Calculated properties

Sc₂Mn₃Sn (#12) | PET-OMat-S (machine-learned potential) | average volume per atom: 16.9 Å^3/atom
Zr₈Co₂NiPt (#89) | EAM (force field) | average volume per atom: 18.8 Å^3/atom
Ni2InSn (P-6m2) | r²SCAN+rVV10 | average volume per atom: 16.9 Å^3/atom
Pb3CdSTe3 (R3m) | LDA | average volume per atom: 28.6 Å^3/atom